crystal	space group	case	method	remark	result
RuGa2	Fddd	at 3 GPa	HSE06 hybrid DFT	-	computed minimum direct band gap 1.560 eV
Ca3ZnO4	I4/mmm	-	DFT (PBEsol)	-	elastic stiffness constant C33 254.6 GPa; elastic stiffness constant C44 75.27 GPa; Poisson's ratio (Voigt–Reuss–Hill average) 0.249; vL (polycrystal) 7.420 km s⁻¹; polycrystalline transverse sound velocity 4.292 km s⁻¹; elastic Debye temperature θD 609.7 K
intermetallic YSc3Ag4	#123	-	r2SCAN meta-GGA	-	heat of formation -0.29 eV/atom
LiClF2	#166	-	r2SCAN meta-GGA	without LO-TO splitting	highest Γ-point phonon frequency 492 cm^-1